Calculations on PdPtSi2 (No. 123) with PET-OMat-S (machine-learned potential) yield an atomic volume of 14 Å³/atom.

With PBE, we obtain for Ti2CN (No. 12) an atomic volume of 10 Å³/atom.